Computed values

alpha-gallium nitride, Pt_i defect, charge +1, spin 1/2, about C1 symmetry, nucleus: Ga with 4 N at 1.92 to 1.98 Å and 1 Pt at 2.65 Å, 2.65 Å from the atom with the most spin
functional: HSE
remark: the sign means little, as η is near 1
⁶⁹Ga quadrupole coupling constant: 18.2 MHz
asymmetry parameter η: 0.91